DFT results

Compound & System & Method & Remark & Minimum As-Si distance from the solute [Å] & Voronoi volume of the As solute [Å³] \\
\hline
As substituting for Si at the Σ5 (310)[001] symmetric tilt grain boundary in diamond-cubic Si & most stable site, charge 0, one solute atom per 0.94 nm² & r2SCAN meta-GGA & a carrier is delocalized, so it depends on the cell's size & 2.39 & 21.8 \\